Relaxed structures from a DFT study of a Ga vacancy near the interface of SiO2 on the polar faces of GaN

They can include metastable forms and reference structures, such as a clean host or a free molecule. Learned potentials proposed many of the starting structures, and made any amorphous part.

A periodic cell (Ga157H12N150O146Si66, charge +3), relaxed in HSE06:
531
Lattice="11.0371 11.4701 0 -11.9201 11.4701 0 0.483 -0.349 25.1699" pbc="T T T"
N -9.189 8.858 0.445
N 2.301 8.873 0.449
N -3.053 7.21 0.48
N -3.478 18.686 0.519
N -6.903 11.129 0.62
N 4.571 11.117 0.64
N -2.154 4.166 0.703
N 3.222 5.735 0.73
N -6.093 8.015 0.69
N 5.389 8.015 0.729
N -2.559 15.669 0.718
N 5.776 16.354 0.742
N 2.759 17.208 0.715
N -0.339 17.958 0.723
N 0.098 6.493 0.837
N -0.776 9.6 0.827
N -5.696 16.366 0.773
N -1.225 21.039 0.834
N -1.186 1.196 0.915
N 1.017 3.461 0.861
N -3.778 10.357 0.853
N 7.702 10.357 0.866
N -10.042 11.933 0.865
N 1.429 11.925 0.874
N -1.628 12.676 0.923
N -4.744 13.41 0.915
N 6.72 13.392 0.913
N 0.547 14.941 0.862
N -7.836 14.214 1.004
N 3.641 14.194 0.979
Ga -3.507 5.44 1.242
Ga 1.93 7.097 1.19
Ga -1.302 7.794 1.151
Ga -7.429 9.362 1.214
Ga 4.066 9.359 1.25
Ga -0.402 4.668 1.264
Ga -4.321 8.56 1.309
Ga 7.191 8.55 1.333
Ga -10.464 10.089 1.316
Ga 1.027 10.092 1.341
Ga -3.924 16.918 1.271
Ga 1.42 18.541 1.26
Ga -1.68 19.21 1.256
Ga 4.985 6.211 1.411
Ga -5.182 11.597 1.385
Ga 6.295 11.579 1.4
Ga -8.217 12.367 1.359
Ga 3.257 12.359 1.367
Ga -2.965 13.921 1.442
Ga 8.496 13.88 1.438
Ga 2.298 15.474 1.436
Ga -0.814 16.22 1.365
Ga 4.524 17.678 1.364
Ga 0.547 1.689 1.499
Ga 2.755 4.022 1.481
Ga -2.053 10.915 1.492
Ga 9.441 10.888 1.493
Ga 0.104 13.179 1.507
Ga -6.057 14.668 1.54
Ga 5.407 14.661 1.524
N -3.451 5.5 3.246
N 1.882 7.054 3.211
N -1.291 7.807 3.203
N -7.41 9.336 3.221
N 1.44 18.523 3.249
N -1.683 19.25 3.249
N -0.373 4.7 3.295
Ga 0.079 6.522 3.278
N -4.319 8.543 3.272
N 7.177 8.54 3.289
N 4.047 9.296 3.279
N 1.022 10.028 3.331
N -8.261 12.393 3.35
N -0.792 16.193 3.327
N -3.89 16.977 3.269
N 4.519 17.732 3.309
N 0.564 21.55 3.283
N 0.566 1.691 3.427
N 2.743 4.041 3.434
N 4.93 6.267 3.373
N -2.079 10.847 3.422
N 9.404 10.851 3.421
N -5.187 11.603 3.351
N 6.281 11.579 3.362
N 3.214 12.351 3.35
N 0.132 13.131 3.433
N -2.989 13.916 3.398
N 8.479 13.903 3.396
N 5.398 14.662 3.441
N 2.302 15.448 3.372
N -6.075 14.678 3.458
Ga -2.154 4.237 3.926
Ga -3.022 7.261 3.9
Ga -6.103 8.058 3.907
Ga 5.418 8.059 3.944
Ga -0.761 9.548 3.921
Ga 2.747 17.242 3.944
Ga -0.335 17.993 3.903
Ga -3.421 18.737 3.943
Ga 1.886 20.29 3.926
Ga -1.19 21.012 3.946
Ga 0.98 3.479 3.977
Ga 3.153 5.842 4.014
Ga 2.324 8.752 3.987
Ga -3.871 10.324 3.958
Ga 7.625 10.317 3.974
Ga -6.956 11.097 3.958
Ga 4.516 11.07 3.974
Ga -10.02 11.849 3.958
Ga 1.457 11.831 3.978
Ga 9.828 12.639 4.017
Ga -1.651 12.652 4.014
Ga -4.749 13.383 4.013
Ga 6.709 13.362 4.002
Ga 3.611 14.147 4.003
Ga -7.854 14.179 4.02
Ga 0.538 14.941 3.998
Ga -2.566 15.721 3.964
Ga -5.628 16.481 3.995
Ga 5.832 16.468 3.97
N 0.988 3.482 5.913
N -2.16 4.242 5.89
N -3.016 7.259 5.877
N -6.094 8.053 5.884
N 5.471 8.067 5.908
N -9.144 8.828 5.889
N -0.736 9.53 5.881
N -3.857 10.321 5.922
N 7.635 10.334 5.931
N 4.503 11.038 5.938
N -6.955 11.119 5.925
N 1.448 11.743 5.933
N -10.024 11.853 5.914
N 6.683 13.365 5.94
N 0.541 14.899 5.929
N -2.572 15.72 5.915
N -5.666 16.503 5.942
N 5.834 16.467 5.92
N 2.767 17.221 5.891
N -0.32 17.98 5.876
N -3.41 18.747 5.905
N -1.177 21.029 5.901
N -1.644 12.638 5.963
N 9.838 12.648 5.97
N -4.771 13.402 5.95
N 3.605 14.136 5.954
N -7.895 14.261 5.972
N 3.065 6.073 6.061
N 2.371 8.492 6.066
Ga 9.414 10.813 6.55
Ga -2.098 10.87 6.542
Ga -2.999 13.935 6.539
Ga 8.429 13.861 6.533
Ga -0.783 16.189 6.53
Ga 1.453 18.504 6.504
Ga -1.643 19.255 6.54
Ga 0.601 1.623 6.571
Ga 2.695 4.091 6.596
Ga -0.466 4.354 6.645
Ga -3.482 5.497 6.604
Ga 5 6.343 6.616
N 2.057 7.088 6.572
Ga -4.379 8.57 6.568
Ga 7.226 8.557 6.586
Ga -7.399 9.331 6.571
Ga 4.157 9.26 6.62
Ga 1.008 9.977 6.615
Ga -5.186 11.616 6.569
Ga 6.286 11.571 6.575
Ga 3.192 12.335 6.568
Ga -8.283 12.405 6.559
Ga 0.154 13.106 6.567
Ga -6.08 14.712 6.568
Ga 5.376 14.677 6.556
Ga 2.287 15.453 6.557
Ga -3.88 16.99 6.599
Ga 4.508 17.739 6.571
Ga 0.568 21.545 6.578
Ga -1.516 8.038 6.655
N 1.994 7.066 8.093
N 1.484 18.516 8.429
N 0.609 1.68 8.514
N 2.709 4.032 8.506
N -0.347 4.706 8.461
N -3.463 5.505 8.548
N -1.227 7.794 8.476
N -4.287 8.551 8.52
N 7.218 8.562 8.544
N -7.357 9.321 8.54
N -2.042 10.792 8.482
N 9.441 10.816 8.494
N -5.158 11.606 8.519
N 6.324 11.607 8.525
N -8.281 12.386 8.503
N 3.199 12.358 8.51
N 0.166 13.118 8.515
N -3.001 13.917 8.461
N 8.475 13.928 8.451
N -6.076 14.705 8.506
N 5.392 14.694 8.497
N 2.269 15.473 8.494
N -0.78 16.176 8.469
N 4.538 17.742 8.529
N -1.651 19.269 8.491
N 5.026 6.289 8.552
N 4.167 9.316 8.566
N 1.016 10.065 8.552
N -3.882 16.98 8.557
N 0.575 21.569 8.55
Ga 0.206 6.53 8.857
Ga -1.654 12.641 9.015
Ga 9.827 12.641 9.017
Ga -0.283 17.983 9.001
Ga -2.151 4.216 9.148
Ga 3.264 5.78 9.126
Ga 2.377 8.805 9.077
Ga -6.939 11.136 9.127
Ga 4.555 11.143 9.147
Ga -4.757 13.416 9.133
Ga 6.709 13.416 9.136
Ga -7.862 14.201 9.067
Ga 3.596 14.193 9.067
Ga -2.544 15.687 9.131
Ga 1.888 20.264 9.146
Ga 0.998 3.441 9.226
Ga -3.01 7.266 9.221
Ga -6.037 8.026 9.209
Ga 5.502 8.034 9.244
Ga -0.725 9.561 9.241
Ga -3.813 10.341 9.169
Ga 7.684 10.346 9.178
Ga -10.008 11.863 9.242
Ga 1.469 11.864 9.236
Ga 0.528 14.92 9.187
Ga 5.791 16.447 9.248
Ga 2.759 17.238 9.177
Ga -3.392 18.752 9.21
Ga -1.168 21.01 9.217
Ga -5.632 16.449 9.258
N 0.256 6.529 10.732
N -1.687 12.642 10.883
N 9.796 12.663 10.884
N -7.933 14.238 10.943
N 3.545 14.224 10.944
N -0.219 17.985 10.862
N 3.229 5.792 11.037
N 2.376 8.784 11.012
N -2.116 4.212 11.055
N -3.733 10.363 11.106
N 7.747 10.375 11.117
N 4.533 11.149 11.118
N -6.946 11.155 11.101
N -4.795 13.424 11.073
N 6.683 13.43 11.075
N -2.564 15.672 11.063
N 2.782 17.232 11.095
N 1.935 20.273 11.088
N 0.904 3.435 11.206
N -2.965 7.27 11.16
N -5.995 8.054 11.216
N 5.493 8.059 11.238
N -0.683 9.478 11.236
N 0.451 14.888 11.202
N 5.774 16.424 11.248
N -3.407 18.742 11.179
N -9.987 11.885 11.281
N 1.49 11.87 11.271
N -5.7 16.425 11.254
N -1.126 20.958 11.251
Ga -0.36 4.86 11.549
Ga -7.351 9.346 11.481
Ga 4.126 9.338 11.467
Ga -1.11 7.583 11.621
Ga -0.817 16.309 11.607
Ga 0.431 1.563 11.726
Ga 1.899 7.007 11.729
Ga -1.945 10.907 11.689
Ga 9.545 10.912 11.677
Ga -5.12 11.63 11.698
Ga 6.363 11.632 11.709
Ga -8.166 12.526 11.746
Ga -0.011 13.035 11.704
Ga -2.996 13.882 11.659
Ga 8.482 13.885 11.662
Ga -6.195 14.589 11.732
Ga 5.271 14.586 11.734
Ga -1.565 19.058 11.681
Ga 2.731 4.02 11.769
Ga -3.465 5.45 11.765
Ga 3.309 12.521 11.754
Ga 2.269 15.465 11.787
Ga -3.893 16.92 11.778
Ga 1.45 18.469 11.781
Ga -4.213 8.622 11.887
Ga 7.285 8.625 11.9
Ga 1.111 10.029 11.891
Ga 0.659 21.505 11.928
Ga 4.923 6.271 11.951
Ga 4.463 17.738 11.959
O -0.829 6.089 12.973
O -1.295 17.515 13.047
H 1.64 6.945 13.233
O -0.953 11.793 13.167
O 10.542 11.838 13.164
O -7.031 13.522 13.194
O 4.43 13.518 13.202
H 2.76 4.026 13.296
H 2.28 15.394 13.314
H 1.221 18.412 13.292
O -5.276 11.285 13.428
O 6.218 11.324 13.445
O -2.971 13.446 13.411
O 8.511 13.475 13.417
O -3.244 5.305 13.537
O 1.563 9.759 13.607
O -3.727 16.777 13.56
O -4.066 8.938 13.67
O 7.408 8.957 13.682
O -9.992 9.791 13.667
O 4.783 6.36 13.763
O 4.355 17.851 13.773
Si -1.823 5.599 14.205
Si -2.088 12.395 14.246
Si 9.398 12.42 14.243
Si -2.308 17.045 14.25
Si -4.4 10.353 14.399
Si 7.091 10.377 14.403
O -2.971 11.115 14.719
O 8.53 11.13 14.707
Si -6.944 13.891 14.808
Si 4.516 13.9 14.812
O 5.623 15.106 14.85
O -1.242 4.273 14.886
O -8.321 8.073 14.883
O 3.168 8.055 14.896
Si 2.415 9.481 14.937
O -5.838 15.093 14.873
O -1.766 15.708 14.945
Si -9.088 9.493 14.955
O -7.922 10.631 14.982
O 3.577 10.619 14.979
Si 3.94 6.654 15.115
Si 3.486 18.142 15.108
O -1.826 6.833 15.243
O 2.824 5.474 15.312
O -8.395 14.384 15.307
O 3.072 14.394 15.329
O 2.376 16.954 15.298
O -2.282 18.287 15.282
O -0.885 1.702 15.448
O -1.323 13.146 15.447
O 1.013 3.481 15.685
O -5.364 10.241 15.705
O 6.136 10.269 15.716
O -6.48 12.66 15.726
O 4.984 12.673 15.735
O 0.546 14.966 15.669
Si -0.559 3.223 15.911
Si 2.515 4.013 15.932
Si -1.017 14.669 15.927
Si 2.049 15.5 15.926
O -4.091 5.847 15.986
Si -6.728 11.076 15.988
Si 4.759 11.084 15.99
O -4.523 17.29 16.035
Si 6.347 15.795 16.134
Si -5.123 15.767 16.169
O 1.517 9.552 16.26
O 1.098 21.019 16.31
Si -2.941 6.942 16.404
O -6.693 6.784 16.515
O 4.806 6.762 16.517
Si -3.382 18.398 16.45
O -3.267 8.517 16.629
O 8.205 8.503 16.67
O -4.003 14.746 16.71
O 7.478 14.78 16.665
O -0.972 9.871 16.854
O -1.409 21.321 16.862
O -6.283 15.899 17.295
O 5.196 15.922 17.268
O -1.126 3.383 17.432
O 2.656 4.102 17.513
Si -2.449 9.64 17.482
Si 0.502 9.58 17.49
Si 9.037 9.633 17.5
O -7.217 10.816 17.503
O 4.262 10.807 17.5
O -1.558 14.809 17.46
O 2.169 15.606 17.508
Si 0.06 21.045 17.519
O -3.363 10.958 17.682
O 8.129 10.958 17.68
Si 5.29 5.922 17.844
O -2.353 6.457 17.829
Si 4.836 17.408 17.831
O -2.784 17.922 17.873
Si -2.652 3.209 18.012
Si -3.082 14.658 18.049
O 0.537 8.156 18.284
O 0.096 19.624 18.314
O -10.566 10.781 18.538
O 0.937 10.776 18.51
O -4.865 6.433 18.652
O 6.62 6.412 18.676
O -3.322 13.274 18.825
O 8.145 13.291 18.78
Si 2.771 4.86 18.914
O 4.081 5.817 18.904
Si 2.318 16.339 18.919
O 3.636 17.288 18.898
Si -3.336 5.966 19.023
O -2.098 9.178 19
O 9.393 9.194 19.023
Si -7.018 11.287 19.038
Si 4.466 11.283 19.033
Si -3.892 11.777 18.994
Si 7.594 11.788 18.98
O -3.119 4.36 19.062
O -3.545 15.816 19.093
Si -3.77 17.423 19.061
O 1.478 5.793 19.195
O -5.478 11.738 19.166
O 6.008 11.73 19.157
O 1.035 17.268 19.242
O -7.904 12.619 19.313
O 3.584 12.616 19.303
Si 1.001 7.288 19.573
Si 0.555 18.766 19.612
O 2.498 15.117 19.941
O 2.927 3.655 19.959
O -7.427 10.035 20.014
O 4.049 10.034 20.012
Si 0.771 11.323 20.031
Si -10.709 11.33 20.061
O 2.269 8.042 20.231
O 1.212 12.865 20.247
O 1.65 1.405 20.269
Si -2.029 10.092 20.341
O -3.305 11.07 20.337
O 8.187 11.107 20.332
Si -8.788 13.567 20.291
Si 2.691 13.561 20.277
O 1.824 19.523 20.262
O -2.867 6.617 20.419
Si 9.448 10.106 20.365
O -0.761 11.08 20.458
O 10.724 11.08 20.513
O -3.315 18.08 20.456
O -0.232 7.12 20.641
O -0.688 18.613 20.666
Si -8.594 9.381 20.942
Si 2.875 9.37 20.922
O 1.699 10.469 21.038
O -9.761 10.49 21.057
Si -1.704 7.357 21.261
Si -2.157 18.838 21.294
O -1.98 8.941 21.463
O -2.46 20.421 21.483
O 3.476 13.649 21.688
O -7.991 13.67 21.695
O -6.582 11.532 22.354
O 4.886 11.509 22.357
O -8.234 8.941 22.477
O 3.217 8.908 22.459
O -1.841 6.747 22.794
Si 4.358 12.944 22.813
Si -7.109 12.963 22.823
O -2.283 18.236 22.826
O -5.758 8.97 23.435
O 4.922 4.496 23.492
O 5.686 8.963 23.463
O 4.466 15.965 23.492
O 0.68 19.12 23.527
O -1.696 2.23 23.607
O -3.142 4.41 23.635
O -0.436 4.608 23.637
O 2.317 5.037 23.612
O -4.529 6.573 23.642
O 1.108 7.647 23.595
O -5.907 13.725 23.612
O -2.165 13.712 23.643
O 5.564 13.71 23.591
O -0.878 16.07 23.56
O 1.869 16.509 23.567
O 6.948 6.566 23.685
O -3.572 15.907 23.669
O 1.111 1.192 23.774
O 4.249 6.919 23.843
O -3.167 8.646 23.823
O 8.277 8.635 23.85
Si 2.289 8.71 23.778
Ga -5.891 10.712 23.782
Ga 5.584 10.707 23.794
O -4.147 11.235 23.835
O 7.326 11.227 23.846
O 0.664 12.657 23.773
O 3.808 18.391 23.812
Si 1.846 20.173 23.777
Ga 0.762 5.9 23.924
Si -2.978 7.06 23.896
O -9.841 10.2 23.89
O 1.636 10.198 23.887
O 9.888 10.644 23.857
O -1.58 10.659 23.862
Ga 6.131 15.469 23.95
Ga 0.31 17.373 23.921
Si -3.411 18.52 23.942
Si -1.726 3.757 24.046
O -8.231 12.512 23.98
O 3.243 12.494 23.978
Ga -5.327 15.482 23.972
Ga -0.636 0.883 24.096
Si 3.781 5.381 24.097
Si -5.768 7.562 24.085
Si 5.717 7.559 24.122
Ga -1.086 12.377 24.107
Si -2.144 15.252 24.061
Si 3.316 16.858 24.084
Si -3.05 10.175 24.249
Si 8.422 10.164 24.263
Si -9.613 11.745 24.271
Si 1.857 11.745 24.278
H 1.554 3.028 25.012
H -0.334 9.42 24.987
H 1.038 14.533 25.01
H -0.796 20.808 24.988
H -4.294 13.032 25.06
H 7.17 13 25.058
H 4.203 13.854 25.134
H -7.283 13.893 25.157
